Computed values

According to DFT-HSE06, amorphous Al40.5Si33.5La26 oxide (remark: a learned potential made the glass) has a computed band gap including tail states of 5.52 eV. According to DFT-HSE06, melt-quenched amorphous Al–Si–Y–O–N (18.6 at.% Al, 13.9 at.% Si, 7.1 at.% Y, 48.3 at.% O and 12.1 at.% N) (remark: a learned potential made the glass) has a computed band gap including tail states of 4.63 eV. At the DFT-HSE06 level, melt-quenched amorphous La–Si–O–N (19.1 at.% La, 19.1 at.% Si, 51.9 at.% O and 9.9 at.% N) (remark: a learned potential made the glass) shows a computed band gap including tail states of 4.68 eV.